Simulation summary

Within DFT (PBEsol), the (001) surface plane of magnesium hafnium oxide MgHf2O5 [Cmcm, orthorhombic] (slab thickness = 5.2 Å) is found to have a surface energy per unit area of 1.90 J/m2. Within DFT (r2SCAN), the (11-20) surface plane of potassium yttrium sulfide KYS2 [R-3m, rhombohedral] (slab thickness = 6.1 Å) (remark: doubtful: it includes the strain energy of another functional's geometry) is found to have a surface energy per unit area of 0.85 J/m2. Within DFT (PBE), the (100) surface of In5As2Sb3 [I-4m2] (9.2 Å film) is found to have a surface energy per unit area of 0.37 J/m2. Within DFT (PBEsol), the (110) surface of Na4H3F [P4/mmm] (11.8 Å film) is found to have a surface energy per unit area of 0.24 J/m2. Within PET-OMat-S (machine-learned potential), the (11-20) surface plane of strontium germanide SrGe2 [P-3m1, trigonal] (slab thickness = 4.1 Å) (remark: doubtful) is found to have a surface energy per unit area of 0.62 J/m2. Within DFT (PBE), the (100) surface plane of tantalum vanadium nitride TaVN2 [Imm2, orthorhombic] (slab thickness = 7.2 Å) is found to have a surface energy per unit area of 3.05 J/m2. In3PAsSb(010) surface [Imm2, orthorhombic] (slab thickness = 6.5 Å) was studied in MACE-MPA-0 (machine-learned potential), where its surface energy per unit area equals 0.45 J/m2. CdSnSeTe(11-20) surface [R3m, rhombohedral] (slab thickness = 6.4 Å) was studied in DFT (PBEsol), where its surface energy per unit area equals 0.28 J/m2.